Calculated properties

Within r²SCAN+rVV10, Ru_2 cluster on the clean AlN(101̄0) surface (lowest-lying isomer found, unreacted with the support) (remark: this method missed its lab check) is found to have an energy gain per atom on clustering of isolated adatoms (positive if clustering is favorable) of 0.99 eV, an energy required to detach a single atom from the cluster onto the bare surface as an isolated adatom of 1.98 eV, a ΔE per atom relative to bulk metal of 2.65 eV and a mean adsorption energy per atom relative to free atoms (positive = exothermic) of 4.02 eV. The O atom (of those within 4 Å) whose 1s level changes most at an O vacancy (charge 0) in non-crystalline InGaZnO₄ was studied in LAK ΔSCF on r²SCAN geometries (remark: not checked against measurements; a learned potential made the glass; some sites may ionize in a larger cell; some sites include a lasting rearrangement of the glass), where its average O 1s chemical shift for oxygen bonded to 1 In, 1 Ga and 2 Zn (5 sites, relative to the mean oxygen binding energy in the defect-free film) equals 0.20 eV and its ΔE_B(O 1s) averaged over the 4 sites with a first coordination shell of 1 In and 3 Zn, measured from the mean O value in the film without defects equals -0.32 eV. the reaction of the OH⁻ anion with WO₂(OH)–OWO₂OH (model compound for WO₃) that cleaves the W–O linkage in water (explicit solvation by 4 extra waters, 1 molar etchant, hydrolytic mechanism) was studied in PBE0-D3(BJ)/SMD//B3LYP-D4 (remark: this method missed its lab check; the metal has fewer neighbors than in many solids, so may react far more easily than its film; the metal may hold too few waters; ωB97M-V's barriers on metals are below measured ones; forms with a further bridge, which can be much lower, were left out), where its Δ‡G at 25 °C (greatest increase from the reactants or any preceding local minimum) equals 33.8 kJ/mol and its base-10 logarithm of the per-bond Eyring rate in s⁻¹ at 25 °C and an etchant concentration of 1 mol L⁻¹ equals 6.9. Within r²SCAN on r²SCAN+rVV10 geometries, a Xe atom (bonded to W of the surface) of reacted XeF2 (split into Xe (on W) and 2 × F (on W)) on bare W(110) (coverage 0.88 per nm²) (remark: other products may be lower) is found to have a net Bader charge of the xenon atom in the ground state of 0.01 e, a Q_Bader of Xe (final state, incl. core-hole charge) of 0.80 e and a gain in QTAIM electron population of the adsorbate due to the core hole (exaggerates the charge transfer) of 0.26. Within B3LYP-D4/C-PCM, aqueous-phase H₃PO₄ attack cleaving the Ti–N linkage of the Ti(OH)₃-NHTi(OH)₃ cluster representing an oxidized titanium nitride surface (plus 3 explicit H2O, etchant conc. 1 M, route beginning with attachment of the incoming group to the metal) (remark: this method missed its lab check; the metal has fewer neighbors than in many solids, so may react far more easily than its film; the metal may hold too few waters; ωB97M-V's barriers on metals are below measured ones; forms with a further bridge, which can be much lower, were left out) is found to have a Gibbs free energy rise ΔG (25 °C, between the two barrier-defining points of ωB97M-V) of 28.6 kJ/mol. Within HSE06 on r²SCAN+rVV10 geometries, layered h-AlN (constrained flat) with 18.8 cat.% Ca and charge-compensating nitrogen vacancies (6.25% of N sites) (σ = 0, single SQS configuration, Al₃₉Ca₉N₄₅) (remark: not checked against measurements) is found to have a relative energy with respect to the wurtzite phase of 178.9 meV per formula unit. Within PBEsol on HSE06 geometries, hydrogen at an interstitial site complexed with the oxygen self-interstitial (Hᵢ–Oᵢ) in monoclinic hafnium(IV) oxide (P2₁/c, #14) (charge 0, spin 1/2, about C1 symmetry, nucleus: Hf with 8 O at 2.09 to 2.38 Å, 2.19 Å from the atom with the most spin) (remark: this charge is never the stable one; the isotropic part lacks core polarization) is found to have an A_iso(¹⁷⁷Hf) of -12.0 MHz and a dipolar ¹⁷⁷Hf hyperfine coupling constant T (A∥ = a_iso + 2T) of -0.51 MHz. the gas-phase dissociative ionization e⁻ + TaCl5(PMe3) → TaCl5⁺ + PMe3 + 2 e⁻ was studied in ωB97M-V//ωB97X-D3(BJ) (remark: not checked against measurements), where its thermochemical threshold at 0 K equals 11.71 eV. The removal of one surface atom as Cu(g) on H-adsorbed Cu(110) (θ = 16.7 H/nm², initially adsorbate-free surface) (surface area of 0.72 nm² per cell) was studied in rev-vdW-DF2//r²SCAN+rVV10 (remark: not checked against measurements; a rebuilt layer, which a real surface needn't reach; an upper bound), where its energy required for removal at the least strongly held site found, any ligands being taken from the surface equals 3.69 eV. the aqueous cleavage of the Si-Cl bond of SiH3-Cl by acid hydrolysis with H3O⁺ (3 further explicit waters, etchant at 1 mol/L, associative path) was studied in ωB97M-V/SMD//B3LYP-D4 (remark: this method missed its lab check; no saddle was found, so a constrained structure stands in for it; probably too high, as the hydronium must stay beside the bond), where its G_rel of the 1st TS (forming Si–O bond, 25 °C, zero at separated reactants) equals 51.3 kJ/mol. Within r2SCAN meta-GGA, an O atom (bonded to 1 In and 2 Ga at 1.81 to 2.10 Å) in amorphous oxide of In and Ga in the atomic ratio 1:1 (pristine, quenched model 3) (remark: such values missed their lab check; a learned potential made the glass; the sign means little, as η is near 1) is found to have a ¹⁷O quadrupole coupling constant (C_Q) of 3.18 MHz and an electric-field-gradient (EFG) asymmetry η of 0.95. Within r²SCAN ΔSCF on r²SCAN+rVV10 geometries, a C atom (bonded to 2 H, N and C) of intact adsorbed BuNH2 on (2×2)-O_hcp/Ru(0001) at θ_O = 0.25 (areal coverage of 0.99 per square nanometer) (remark: not checked against measurements) is found to have a core-level C 1s binding-energy shift (relative to C bonded to 2 H, N and C in gaseous BuNH2, after adding the adsorbate-free surface's work function) of -0.45 eV, an initial-state part of the C 1s shift (relative to C bonded to 2 H, N and C in gaseous BuNH2, after adding the adsorbate-free surface's work function) of 1.61 eV and a final-state (screening) part of the C 1s shift (relative to C bonded to 2 H, N and C in gaseous BuNH2, after adding the adsorbate-free surface's work function) of -2.06 eV.